Relaxed structures from a DFT study of these cases:
- an Al dangling bond (backed by three N) with Ge in place of the Al near the interface of Si3N4 on the polar faces of Al0.25Ga0.75N
- an Al dangling bond (backed by three N) near the interface of Si3N4 on the polar faces of Al0.25Ga0.75N

They can include metastable forms and reference structures, such as a clean host or a free molecule. Learned potentials proposed many of the starting structures, and made any amorphous part.

A periodic cell (Al19Ga55GeH20N146Si50, charge -1, net moment 1 μB), relaxed in r2SCAN:
291
Lattice="11.4786 0 0 -0.4415 11.4701 0 -0.3003 -0.2072 23.7841" pbc="T T T"
H 7.286 10.317 0.009
N 10.199 1.2 0.467
N 0.042 6.632 0.534
N 9.172 4.408 0.673
N 6.992 1.98 0.767
N 3.833 2.716 0.828
N 0.75 3.523 0.832
N 6.091 5.026 0.76
N 2.131 8.897 0.825
N 10.567 9.681 0.806
N 4.305 11.081 0.77
N 1.64 0.416 0.929
N 3.107 5.805 0.926
N 8.306 7.371 0.91
N 5.247 8.041 0.896
N 7.473 10.424 0.995
Ga 8.742 2.498 1.238
Al 0.409 1.678 1.345
Ga 10.143 7.858 1.325
Al 9.255 10.967 1.304
Ga 6.54 0.278 1.415
Ga 3.362 0.894 1.431
Ga 5.691 3.187 1.391
Ga 10.951 4.872 1.393
Ga 7.836 5.572 1.439
Al 4.766 6.269 1.442
Ga 1.797 7.048 1.362
Al 0.846 10.187 1.4
Ga 2.582 4.1 1.45
Ga 6.99 8.633 1.532
Ga 3.907 9.33 1.485
N 8.797 2.512 3.24
N 9.237 10.935 3.218
N 0.367 1.753 3.256
N 5.671 3.319 3.347
N 10.971 4.842 3.3
N 10.111 7.839 3.28
N 0.872 10.073 3.307
N 6.536 0.205 3.359
N 3.502 0.953 3.371
N 2.585 4.056 3.394
N 7.831 5.543 3.357
N 4.832 6.327 3.361
N 1.747 7.109 3.355
N 6.955 8.612 3.437
N 3.908 9.319 3.408
Ga 1.695 0.444 3.91
Ga 10.107 1.24 3.933
Ga 7.006 2.011 3.93
Ga 9.209 4.283 3.946
Al 3.052 5.827 3.922
Ga 10.558 9.648 3.921
Ga 3.912 2.751 3.985
Ga 0.814 3.515 3.959
Al 6.095 5.054 3.97
Ga -0.021 6.604 3.98
Ga 8.338 7.339 3.966
Al 5.226 8.077 4.008
Al 2.149 8.852 3.986
Ga 7.465 10.433 3.963
Ga 4.354 11.142 4.03
N 3.014 5.84 5.842
N 1.712 0.46 5.872
N 10.112 1.225 5.877
N 7.001 1.953 5.895
N 3.91 2.746 5.923
N 0.79 3.54 5.906
N 9.265 4.294 5.889
N 6.119 5.038 5.852
N -0.011 6.547 5.922
N 8.343 7.352 5.894
N 5.207 8.127 5.885
N 2.184 8.845 5.881
N 10.553 9.645 5.866
N 7.438 10.453 5.909
N 4.385 11.126 5.978
Al 6.565 0.208 6.535
Ga 0.4 1.732 6.55
Ga 8.778 2.492 6.516
Ga 5.684 3.254 6.537
Ga 2.583 4.047 6.523
Al 10.996 4.794 6.517
Ga 7.888 5.55 6.497
Ga 4.789 6.318 6.519
Al 1.736 7.092 6.487
Ga 10.126 7.858 6.508
Ga 6.994 8.643 6.506
Al 3.91 9.362 6.524
Ga 0.855 10.145 6.534
Ga 9.228 10.915 6.54
Ga 3.467 0.959 6.567
N 6.562 0.211 8.434
N 11.004 4.775 8.406
N 7.843 5.542 8.428
N 1.743 7.093 8.373
N 10.12 7.875 8.431
N 6.97 8.627 8.444
N 3.945 9.328 8.411
N 3.444 0.998 8.526
N 0.444 1.694 8.503
N 8.78 2.49 8.45
N 5.65 3.279 8.492
N 2.63 4.002 8.476
N 4.847 6.316 8.473
N 0.887 10.197 8.487
N 9.246 10.912 8.479
Ga 9.217 4.296 9.039
Ga -0.023 6.585 9.021
Ga 8.334 7.352 9.009
Al 5.247 8.094 9.034
Ga 10.133 1.233 9.131
Ga 7.007 1.99 9.103
Al 3.915 2.754 9.103
Ga 0.854 3.497 9.137
Al 6.124 5.029 9.051
Ga 3.036 5.811 9.088
Ga 2.172 8.858 9.114
Ga 10.599 9.656 9.131
Ga 7.47 10.413 9.108
Ga 4.337 11.133 9.075
Al 1.727 0.459 9.173
N 6.142 5.004 10.94
N 0.006 6.611 10.941
N 8.357 7.372 10.916
N 5.238 8.094 10.918
N 3.918 2.764 11.002
N 9.203 4.301 10.965
N 2.987 5.84 11.033
N 4.299 11.052 11.016
N 1.719 0.445 11.098
N 10.109 1.311 11.053
N 7.058 1.98 11.072
N 0.842 3.5 11.106
N 2.212 8.799 11.079
N 10.649 9.655 11.072
N 7.494 10.423 11.061
Ga 10.983 4.848 11.525
Ga 6.521 0.158 11.62
Al 8.807 2.561 11.609
Ga 5.687 3.234 11.63
Ga 7.874 5.619 11.582
Ga 4.802 6.28 11.551
Ga 10.123 7.883 11.575
Ga 7.019 8.618 11.566
Al 3.95 9.269 11.607
Ga 3.505 0.968 11.701
Al 1.685 7.066 11.669
Ga 2.608 4.055 11.772
Ga 9.296 10.97 11.818
Ga 0.933 10.1 11.857
Ge 0.361 1.68 12.019
H 3.8 1.174 13.307
N 6.064 0.027 13.441
N 8.91 2.95 13.424
N 10.788 5.2 13.455
N 8.07 5.784 13.501
N 4.993 6.123 13.453
N 1.395 7.154 13.545
N 9.994 7.817 13.479
N 6.973 8.284 13.451
N 4.056 8.703 13.562
N 5.543 3.176 13.7
N 2.933 4.284 13.654
N 1.568 9.834 13.827
H 6.513 3.399 13.949
H -0.026 4.534 13.878
Si 9.136 4.575 13.94
N 8.921 0.09 13.983
Si 8.395 7.432 13.997
Si 5.484 7.628 14.041
H 4.26 9.64 13.952
Si -0.217 6.845 14.106
Si 4.538 4.668 14.198
H 0.424 2.661 14.288
Si 2.377 8.352 14.315
Si 5.497 1.361 14.425
H 9.244 11.021 14.42
Si 8.751 1.755 14.645
Si 6.888 11.252 14.56
N 0.531 3.385 15.012
Si 2.154 3.899 15.111
Si 0.857 10.61 15.1
N 7.132 1.461 15.198
N 1.47 0.818 15.367
N 9.194 4.349 15.613
N 10.64 10.645 15.557
N 3.346 2.728 15.702
N 8.456 7.885 15.71
N 4.585 0.438 15.781
N 10.047 1.864 15.829
N 5.675 7.654 15.76
N 6.519 10.184 15.809
N 4.687 4.829 15.938
N -0.392 6.806 15.867
Si 10.599 3.472 16.038
N 2.791 8.049 16.011
Si -0.152 0.812 16.142
Si 2.971 1.171 16.145
H 9.043 5.148 16.213
N 1.933 5.255 16.242
Si 7.015 8.604 16.29
Si 9.794 7.602 16.745
Si 4.514 3.337 16.832
Si 4.355 7.929 16.751
N 1.275 10.044 16.754
Si 5.212 10.863 16.79
H 6.369 2.043 16.898
Si 3.428 5.393 17.045
Si 0.487 5.763 17.001
Si -0.373 10.208 17.165
N 4.22 9.564 17.416
N 11.064 4.224 17.477
Si 2.487 9.166 17.45
N 5.664 2.355 17.581
H 6.796 6.052 17.691
N 2.546 1.362 17.793
N 10.298 8.921 17.807
N -0.164 0.321 17.877
N 9.384 6.448 17.939
N 6.833 0.121 18.038
N 3.471 4.005 18.05
N 4.039 6.697 17.951
N 7.075 8.768 18.009
H 1.969 0.637 18.193
N 0.595 6.749 18.444
H 8.753 2.144 18.476
Si 7.915 5.999 18.643
Si 7.354 10.362 18.733
Si 2.643 2.74 18.791
Si 10.05 3.893 18.91
Si 5.906 1.281 19.003
N 9.625 2.212 18.997
N 8.341 4.435 19.19
Si 10.553 6.519 19.22
N 2.085 8.851 19.194
Si 10.343 0.688 19.285
N 8.959 10.673 19.371
Si 10.097 9.301 19.503
Si 6.487 8.127 19.569
Si 4.258 6.28 19.67
N 4.96 -0.054 19.81
N 1.269 3.033 19.824
Si 1.591 7.271 19.796
N 10.911 4.988 19.938
N 3.777 2.316 19.989
N 5.411 4.908 20.015
N 2.55 5.862 20.132
N 7.486 6.865 20.102
N 4.879 7.924 20.125
N 6.379 2.483 20.225
N 9.889 7.774 20.175
N 6.622 9.756 20.172
Si 7.096 4.049 20.287
N 2.125 0.321 20.369
Si 1.702 10.066 20.439
Si 1.107 4.659 20.468
N -0.044 9.891 20.468
Si 3.756 0.751 20.648
Si 4.876 3.377 20.605
Si 4.767 9.742 20.652
Si 1.112 1.6 20.909
N 10.973 0.937 21.003
H -0.402 10.707 20.98
Si 8.682 7.376 21.321
N 0.695 7.373 21.42
H 0.154 8.237 21.378
N 3.125 9.878 21.532
Si 7.247 10.098 21.767
N 8.355 0.287 22.017
N 7.341 4.322 22.028
N 0.763 4.833 22.182
N 9.536 6.034 22.218
N 8.193 8.751 22.174
N 4.061 0.945 22.327
N 4.5 3.652 22.265
N 5.519 10.151 22.258
H 7.554 0.827 22.367
Si 9.798 1.259 22.374
N 1.659 2.301 22.393
N 10.101 3.039 22.375
H 5.468 6.142 22.389
Si -0.172 6.246 22.5
Si 8.95 4.407 22.683
Si 5.76 4.752 22.791
Si 4.04 10.831 22.806
Si 3.416 2.417 22.893
Si 0.363 3.353 22.895
H 1.908 8.67 23.587
H 10.215 9.45 23.566
H 7.949 7.321 23.683
H 4.976 7.893 23.66

A periodic cell (Al19Ga55GeH20N146Si50, charge -1, net moment 1 μB), relaxed in r2SCAN:
291
Lattice="11.4786 0 0 -0.4415 11.4701 0 -0.3003 -0.2072 23.7841" pbc="T T T"
H 7.268 10.324 0.015
N 10.2 1.195 0.465
N 0.046 6.635 0.526
N 9.171 4.409 0.67
N 6.985 1.981 0.769
N 3.828 2.716 0.828
N 0.748 3.52 0.831
N 6.088 5.027 0.762
N 2.124 8.9 0.835
N 10.561 9.683 0.816
N 4.302 11.079 0.772
N 1.637 0.417 0.936
N 3.102 5.806 0.934
N 8.302 7.374 0.911
N 5.241 8.042 0.905
N 7.466 10.425 1
Ga 8.737 2.495 1.246
Al 0.402 1.677 1.349
Ga 10.142 7.857 1.328
Al 9.248 10.971 1.311
Ga 6.536 0.283 1.426
Ga 3.358 0.894 1.437
Ga 5.687 3.187 1.399
Ga 10.947 4.874 1.397
Ga 7.837 5.574 1.443
Al 4.762 6.27 1.448
Ga 1.791 7.049 1.371
Al 0.837 10.189 1.41
Ga 2.576 4.1 1.453
Ga 6.986 8.634 1.541
Ga 3.899 9.331 1.494
N 9.227 10.939 3.227
N 0.359 1.755 3.264
N 8.784 2.519 3.253
N 10.964 4.845 3.31
N 10.103 7.844 3.288
N 0.862 10.076 3.319
N 6.526 0.209 3.371
N 3.491 0.957 3.381
N 5.66 3.323 3.355
N 2.575 4.059 3.401
N 7.822 5.55 3.365
N 4.823 6.33 3.369
N 1.738 7.114 3.368
N 6.945 8.617 3.448
N 3.896 9.322 3.418
Ga 1.684 0.446 3.919
Ga 10.095 1.245 3.937
Ga 6.998 2.017 3.939
Al 3.041 5.83 3.926
Ga 10.546 9.651 3.93
Ga 3.902 2.756 3.988
Ga 0.802 3.518 3.965
Ga 9.201 4.288 3.954
Al 6.088 5.058 3.973
Ga -0.033 6.609 3.987
Ga 8.333 7.346 3.975
Al 5.216 8.08 4.013
Al 2.137 8.857 3.995
Ga 7.458 10.438 3.971
Ga 4.344 11.146 4.035
N 1.698 0.462 5.891
N 10.1 1.229 5.891
N 6.989 1.959 5.911
N 3.898 2.752 5.932
N 0.778 3.546 5.921
N 9.255 4.302 5.907
N 6.108 5.045 5.86
N 3.001 5.846 5.851
N -0.026 6.559 5.941
N 8.336 7.362 5.913
N 5.192 8.133 5.893
N 2.167 8.854 5.898
N 10.54 9.654 5.885
N 7.425 10.459 5.926
N 4.37 11.131 5.989
Al 6.549 0.215 6.535
Ga 8.768 2.499 6.518
Ga 5.671 3.261 6.537
Ga 2.57 4.052 6.525
Al 10.986 4.803 6.522
Ga 7.877 5.559 6.499
Ga 4.776 6.322 6.518
Al 1.723 7.098 6.491
Ga 10.116 7.874 6.529
Ga 6.98 8.646 6.505
Al 3.895 9.368 6.525
Ga 9.216 10.922 6.547
Ga 3.453 0.966 6.568
Ga 0.387 1.738 6.556
Ga 0.834 10.151 6.554
N 6.538 0.218 8.441
N 10.996 4.792 8.419
N 7.828 5.555 8.438
N 1.73 7.1 8.383
N 3.925 9.332 8.417
N 3.422 1.007 8.537
N 0.425 1.703 8.523
N 8.769 2.5 8.466
N 5.635 3.287 8.499
N 2.616 4.009 8.488
N 4.831 6.32 8.48
N 10.11 7.911 8.474
N 6.949 8.629 8.452
N 0.853 10.203 8.533
N 9.221 10.924 8.504
Ga 9.204 4.313 9.028
Ga -0.036 6.603 9.024
Ga 8.319 7.362 9.013
Al 5.227 8.095 9.03
Ga 10.116 1.243 9.131
Ga 6.989 2 9.092
Al 3.902 2.761 9.105
Ga 0.843 3.507 9.134
Al 6.111 5.036 9.051
Ga 3.023 5.817 9.088
Ga 2.156 8.863 9.114
Ga 7.436 10.413 9.083
Ga 4.31 11.138 9.065
Al 1.711 0.471 9.185
Ga 10.565 9.693 9.189
N 6.133 5.007 10.945
N 8.348 7.383 10.926
N 5.216 8.092 10.92
N 3.911 2.769 11.009
N 9.198 4.315 10.957
N 2.97 5.846 11.039
N -0.012 6.644 10.951
N 7.441 10.413 11.048
N 4.266 11.052 11.011
N 1.701 0.462 11.121
N 10.092 1.301 11.081
N 7.048 1.98 11.069
N 0.828 3.506 11.119
N 2.187 8.806 11.086
N 10.569 9.753 11.214
Ga 10.97 4.871 11.522
Ga 6.475 0.165 11.587
Al 8.791 2.583 11.583
Ga 5.681 3.236 11.63
Ga 7.865 5.624 11.58
Ga 4.788 6.277 11.553
Ga 10.103 7.904 11.599
Ga 6.99 8.6 11.562
Al 3.933 9.27 11.609
Ga 3.497 0.977 11.71
Al 1.674 7.072 11.675
Ga 2.608 4.063 11.778
Ga 9.144 11.018 11.76
Ga 0.946 10.112 11.872
Ge 0.367 1.725 12.011
H 3.826 1.16 13.308
N 6.087 -0.014 13.415
N 8.934 2.947 13.392
N 10.791 5.201 13.454
N 8.072 5.773 13.501
N 5.004 6.113 13.454
N 9.992 7.817 13.496
N 6.979 8.283 13.452
N 1.395 7.149 13.55
N 4.058 8.691 13.561
N 5.571 3.151 13.719
N 2.95 4.277 13.656
N 9.007 0.004 13.821
N 1.582 9.828 13.822
H -0.018 4.535 13.87
Si 9.144 4.568 13.935
H 6.542 3.39 13.951
Si 8.395 7.417 14.005
Si 5.489 7.619 14.043
H 4.261 9.627 13.953
Si -0.215 6.841 14.114
Si 4.555 4.657 14.204
H 0.445 2.657 14.28
Si 2.384 8.34 14.318
Si 5.554 1.329 14.413
H 9.305 10.974 14.366
Si 6.942 11.188 14.489
Si 8.811 1.723 14.571
N 0.547 3.381 15.003
N 7.225 1.389 15.133
Si 2.17 3.896 15.114
Si 0.891 10.599 15.107
N 1.508 0.807 15.353
N 10.665 10.639 15.53
N 9.197 4.322 15.605
N 3.362 2.731 15.701
N 8.463 7.861 15.714
N 4.636 0.447 15.764
N 10.081 1.835 15.764
N 5.686 7.652 15.756
N 6.577 10.176 15.789
N 4.705 4.831 15.938
N -0.385 6.792 15.867
Si 10.609 3.454 16.024
N 2.802 8.043 16.01
Si -0.115 0.803 16.126
Si 3.007 1.171 16.134
H 9.047 5.118 16.21
N 1.947 5.25 16.243
Si 7.031 8.589 16.294
Si 9.804 7.585 16.748
Si 4.368 7.925 16.749
Si 4.534 3.338 16.829
N 1.285 10.033 16.752
Si 5.257 10.862 16.775
H 6.409 2.051 16.906
Si 3.442 5.39 17.048
Si 0.497 5.749 17.001
Si -0.368 10.199 17.151
N 4.241 9.571 17.389
N 11.071 4.207 17.463
Si 2.505 9.164 17.451
N 5.69 2.358 17.57
H 6.811 6.045 17.686
N 2.577 1.351 17.78
N 10.301 8.915 17.793
N -0.154 0.317 17.851
N 9.398 6.433 17.939
N 4.053 6.696 17.949
N 6.848 0.119 18.028
N 3.49 3.999 18.045
N 7.081 8.766 18.007
H 2.027 0.614 18.193
N 0.605 6.743 18.437
H 8.738 2.139 18.491
Si 7.926 5.991 18.645
Si 7.367 10.359 18.733
Si 2.666 2.73 18.785
Si 10.057 3.885 18.902
Si 5.911 1.277 19.003
N 9.635 2.205 18.966
N 8.351 4.427 19.19
Si 10.567 6.51 19.224
N 2.103 8.846 19.185
Si 10.358 0.687 19.27
N 8.975 10.671 19.354
Si 10.107 9.296 19.496
Si 6.5 8.124 19.572
Si 4.272 6.275 19.672
N 4.975 -0.064 19.805
N 1.294 3.027 19.813
Si 1.604 7.264 19.79
N 10.927 4.974 19.926
N 3.809 2.299 19.969
N 5.421 4.901 20.009
N 2.564 5.856 20.123
N 7.497 6.86 20.098
N 4.891 7.921 20.122
N 6.396 2.477 20.222
N 9.898 7.77 20.167
N 6.637 9.753 20.171
Si 7.107 4.045 20.291
N 2.139 0.317 20.356
N -0.031 9.889 20.448
Si 1.715 10.062 20.432
Si 1.121 4.65 20.467
Si 3.771 0.74 20.647
Si 4.89 3.37 20.605
Si 4.779 9.738 20.655
Si 1.122 1.595 20.899
N 10.986 0.936 20.977
H -0.389 10.706 20.959
Si 8.694 7.37 21.322
N 0.706 7.364 21.402
H 0.166 8.229 21.366
N 3.135 9.877 21.524
Si 7.259 10.095 21.771
N 8.366 0.281 22.008
N 7.344 4.321 22.027
N 0.772 4.825 22.177
N 9.546 6.027 22.207
N 8.204 8.746 22.167
N 4.069 0.942 22.324
N 4.504 3.646 22.26
N 5.527 10.148 22.256
H 7.566 0.827 22.354
Si 9.815 1.245 22.379
N 1.665 2.295 22.384
N 10.106 3.032 22.369
H 5.467 6.135 22.384
Si -0.161 6.242 22.499
Si 8.955 4.401 22.685
Si 5.761 4.748 22.796
Si 4.047 10.828 22.811
Si 3.418 2.412 22.894
Si 0.365 3.345 22.893
H 1.899 8.674 23.597
H 10.214 9.457 23.575
H 7.942 7.324 23.685
H 4.97 7.893 23.668

A periodic cell (Al19Ga55GeH20N146Si50, charge +2), relaxed in r2SCAN:
291
Lattice="11.4786 0 0 -0.4415 11.4701 0 -0.3003 -0.2072 23.7841" pbc="T T T"
H 7.276 10.327 0.024
N 10.194 1.203 0.483
N 0.039 6.632 0.542
N 9.172 4.408 0.685
N 6.989 1.984 0.793
N 3.83 2.717 0.838
N 0.746 3.523 0.844
N 6.084 5.029 0.764
N 2.123 8.902 0.841
N 10.561 9.684 0.824
N 4.301 11.084 0.78
N 8.301 7.372 0.918
N 5.241 8.045 0.907
N 1.633 0.422 0.968
N 3.097 5.806 0.963
N 7.467 10.426 1.011
Ga 8.742 2.499 1.236
Ga 10.136 7.859 1.32
Al 9.248 10.972 1.311
Ga 6.533 0.279 1.418
Ga 3.361 0.897 1.436
Al 0.399 1.683 1.357
Ga 5.685 3.193 1.391
Ga 10.949 4.876 1.397
Ga 7.83 5.574 1.437
Al 4.764 6.273 1.443
Ga 1.787 7.053 1.366
Al 0.837 10.189 1.411
Ga 2.573 4.096 1.453
Ga 6.984 8.634 1.535
Ga 3.901 9.333 1.489
N 9.227 10.942 3.239
N 0.354 1.759 3.286
N 8.789 2.516 3.26
N 10.964 4.848 3.318
N 10.1 7.845 3.289
N 0.859 10.079 3.331
N 6.526 0.208 3.373
N 3.49 0.956 3.392
N 5.661 3.324 3.357
N 2.573 4.056 3.412
N 7.824 5.55 3.366
N 4.827 6.333 3.371
N 1.733 7.117 3.372
N 6.948 8.616 3.449
N 3.897 9.323 3.42
Ga 1.683 0.447 3.903
Ga 10.092 1.244 3.937
Ga 6.994 2.015 3.916
Ga 9.197 4.29 3.938
Al 3.043 5.835 3.902
Ga 10.544 9.648 3.917
Ga 3.905 2.756 3.975
Ga 0.802 3.524 3.957
Al 6.087 5.06 3.964
Ga -0.033 6.617 3.978
Ga 8.33 7.345 3.963
Al 5.217 8.081 4.004
Al 2.139 8.858 3.987
Ga 7.452 10.435 3.956
Ga 4.345 11.142 4.023
N 3.002 5.85 5.843
N 1.694 0.463 5.912
N 10.097 1.229 5.918
N 6.988 1.959 5.903
N 3.901 2.752 5.929
N 0.776 3.547 5.943
N 9.249 4.304 5.901
N 6.106 5.046 5.857
N -0.031 6.565 5.94
N 8.336 7.364 5.91
N 5.192 8.133 5.892
N 2.166 8.855 5.898
N 10.536 9.652 5.881
N 7.422 10.457 5.921
N 4.372 11.131 5.987
Al 6.55 0.215 6.521
Ga 3.469 0.967 6.54
Ga 0.386 1.739 6.52
Ga 8.751 2.511 6.491
Ga 5.674 3.264 6.52
Ga 2.589 4.062 6.49
Al 10.973 4.817 6.497
Ga 7.87 5.564 6.483
Ga 4.778 6.325 6.503
Al 1.723 7.098 6.477
Ga 10.11 7.874 6.519
Ga 6.976 8.644 6.492
Al 3.896 9.368 6.515
Ga 0.831 10.134 6.527
Ga 9.206 10.903 6.522
N 6.541 0.217 8.438
N 10.98 4.81 8.408
N 7.827 5.557 8.428
N 1.73 7.097 8.377
N 6.946 8.627 8.447
N 3.923 9.332 8.414
N 3.434 1.004 8.524
N 8.751 2.511 8.458
N 5.634 3.287 8.491
N 2.631 4.015 8.474
N 4.833 6.319 8.473
N 10.106 7.917 8.473
N 0.846 10.182 8.522
N 9.21 10.904 8.498
N 0.415 1.709 8.63
Ga 10.036 1.22 9.022
Ga 0.856 3.587 9.008
Ga 9.189 4.325 9.019
Al 6.109 5.037 9.043
Ga -0.035 6.623 9.014
Ga 8.312 7.362 9.006
Al 5.224 8.092 9.023
Al 1.754 0.423 9.089
Ga 6.969 2 9.085
Al 3.912 2.759 9.094
Ga 3.036 5.83 9.078
Ga 2.163 8.851 9.106
Ga 7.419 10.4 9.081
Ga 4.321 11.129 9.058
Ga 10.56 9.685 9.186
N 9.197 4.313 10.945
N 6.131 5.001 10.943
N -0.009 6.64 10.941
N 8.343 7.382 10.918
N 5.207 8.094 10.913
N 3.914 2.76 11.002
N 2.966 5.838 11.03
N 4.252 11.058 11.008
N 1.674 0.459 11.109
N 10.091 1.287 11.091
N 7.058 1.979 11.062
N 0.831 3.513 11.129
N 2.176 8.811 11.081
N 7.435 10.418 11.05
Ge 0.38 1.743 11.195
N 10.561 9.755 11.222
Ga 10.928 4.906 11.54
Ga 6.466 0.171 11.599
Al 8.768 2.611 11.598
Ga 5.689 3.236 11.641
Ga 7.851 5.631 11.59
Ga 4.792 6.281 11.56
Ga 10.09 7.886 11.606
Ga 6.979 8.591 11.565
Al 3.928 9.27 11.618
Ga 3.523 0.983 11.741
Al 1.676 7.065 11.682
Ga 2.673 4.072 11.802
Ga 9.119 10.959 11.819
Ga 0.92 10.037 11.927
H 3.589 1.097 13.304
N 6.097 0.039 13.427
N 8.979 2.94 13.389
N 6.982 8.286 13.447
N 10.798 5.202 13.454
N 8.078 5.769 13.499
N 5.014 6.118 13.452
N 1.394 7.153 13.544
N 9.993 7.817 13.493
N 4.055 8.701 13.558
N 5.585 3.144 13.733
N 2.966 4.287 13.657
N 9.039 -0.015 13.804
N 1.561 9.824 13.818
H -0.013 4.525 13.868
Si 9.154 4.571 13.947
H 6.556 3.403 13.951
Si 8.394 7.42 14.018
H 4.253 9.631 13.966
Si -0.211 6.847 14.128
Si 5.49 7.628 14.052
Si 4.568 4.669 14.224
Si 2.387 8.335 14.329
H 0.506 2.576 14.388
H 9.322 10.959 14.387
Si 5.636 1.36 14.489
Si 6.959 11.178 14.489
Si 8.848 1.726 14.581
N 0.558 3.397 14.979
Si 2.183 3.915 15.123
Si 0.884 10.6 15.116
N 7.283 1.385 15.159
N 1.499 0.819 15.318
N 10.662 10.638 15.541
N 9.205 4.312 15.608
N 3.366 2.742 15.694
N 8.463 7.86 15.717
N 4.659 0.474 15.765
N 10.118 1.836 15.753
N 5.685 7.66 15.757
N 6.586 10.178 15.788
N 4.706 4.838 15.948
N -0.386 6.793 15.87
Si 10.625 3.459 16.035
N 2.8 8.051 16.009
Si 3.01 1.181 16.123
Si -0.11 0.793 16.162
H 9.032 5.093 16.229
N 1.947 5.265 16.234
Si 7.034 8.589 16.308
N 1.292 10.046 16.748
Si 4.531 3.345 16.845
Si 9.801 7.582 16.761
Si 4.368 7.931 16.756
Si 5.268 10.868 16.791
H 6.444 2.094 16.956
Si 0.501 5.756 17.013
Si 3.437 5.399 17.06
Si -0.365 10.189 17.168
N 4.239 9.58 17.381
N 11.086 4.207 17.468
Si 2.507 9.173 17.463
N 5.689 2.372 17.587
H 6.813 6.041 17.693
N 2.565 1.357 17.764
N 10.302 8.909 17.802
N -0.148 0.309 17.868
N 9.398 6.424 17.943
N 6.843 0.124 18.035
N 3.475 4.003 18.046
N 4.049 6.705 17.955
N 7.079 8.77 18.014
H 2.06 0.603 18.202
N 0.605 6.748 18.443
H 8.712 2.144 18.58
Si 7.925 5.986 18.655
Si 7.364 10.363 18.745
Si 2.662 2.728 18.79
Si 10.061 3.884 18.915
Si 5.896 1.278 19.022
N 9.649 2.204 18.969
N 8.355 4.422 19.201
Si 10.567 6.509 19.232
N 2.1 8.853 19.189
Si 10.355 0.682 19.29
N 8.974 10.67 19.361
Si 10.103 9.293 19.51
Si 6.499 8.123 19.581
Si 4.272 6.276 19.684
N 4.97 -0.075 19.812
N 1.301 3.024 19.831
Si 1.604 7.268 19.8
N 3.827 2.286 19.95
N 10.934 4.974 19.933
N 5.421 4.899 20.015
N 2.563 5.859 20.13
N 7.495 6.858 20.105
N 4.889 7.923 20.128
N 6.402 2.473 20.238
N 9.895 7.766 20.175
N 6.636 9.752 20.181
Si 7.108 4.042 20.301
N 2.135 0.32 20.357
Si 1.711 10.064 20.441
Si 1.129 4.652 20.476
N -0.034 9.887 20.458
Si 4.89 3.366 20.609
Si 3.768 0.735 20.652
Si 4.776 9.732 20.665
Si 1.122 1.594 20.915
N 10.982 0.933 21.003
H -0.394 10.699 20.978
Si 8.69 7.37 21.33
N 0.703 7.367 21.415
H 0.161 8.231 21.376
N 3.129 9.877 21.535
Si 7.256 10.091 21.781
N 8.363 0.282 22.018
N 7.342 4.323 22.039
N 0.774 4.827 22.189
N 9.545 6.027 22.22
N 8.203 8.744 22.184
H 7.555 0.835 22.327
N 4.064 0.943 22.33
N 4.496 3.647 22.263
N 5.524 10.145 22.269
Si 9.801 1.256 22.377
N 1.66 2.291 22.403
N 10.103 3.035 22.383
H 5.459 6.143 22.391
Si -0.164 6.24 22.501
Si 8.953 4.404 22.691
Si 5.755 4.753 22.792
Si 4.043 10.829 22.812
Si 3.416 2.413 22.899
Si 0.365 3.349 22.901
H 1.897 8.678 23.603
H 10.21 9.457 23.582
H 7.942 7.328 23.69
H 4.971 7.899 23.67
